InKGeO4 (space group P21/m)
functional: DFT-r2SCAN
electron effective mass along [100]: 0.33 mₑ
electron effective mass along the b axis: 0.35 mₑ
electron effective mass perpendicular to the ab plane: 0.59 mₑ

Na2OHF (space group P21/m)
functional: DFT-HSE06
theoretical minimum direct band gap: 5.63 eV
bandgap calculated with spin–orbit coupling (SOC): 5.63 eV